DFT results

Compound & Space group & System & Theory & Specific surface energy [J m⁻²] \\
\hline
tetragonal Sb2Zn(001) surface & #96 & slab thickness = 10.5 Å & HSE06 & 0.3 \\